* interstitial nitrogen (N) at the metastable coincident interface between Ta-terminated WC-type TaN(0001) and Al-terminated θ-CuAl2(001), one solute atom per 1.08 nm², matched at 3:15 surface cells, rotated by 15°, TaN strained by 0.1% and -3.7%: RPBE (remark: not checked against measurements; an idealized interface, with no sites tried inside the TaN; the clean interface may be only metastable; it's nearly two separate defects in one place; may depend strongly on the coverage) ΔE_seg for the preferred segregation site, vs an interstitial site in bulk CuAl2 (<0 = bound) -0.62 eV